Calculated properties

## amorphous InGaZnO4 of low density (4.75 g/cm³), O atom (bonded to 2 Ga and 1 Zn; 2.99 Å from the defect) at an O vacancy holding one H (charge +1; as H on metal; the missing O was bonded to 1 Ga and 3 Zn; nearest metals Ga at 1.7 Å, Zn at 2.0 Å, Zn at 2.3 Å, Zn at 2.6 Å and Ga at 3.8 Å)
r2SCAN results
remark: such values missed their lab check; a learned potential made the glass
¹⁷O NMR quadrupolar coupling parameter C_Q: 3.76 MHz
asymmetry parameter of the nuclear quadrupole interaction: 0.62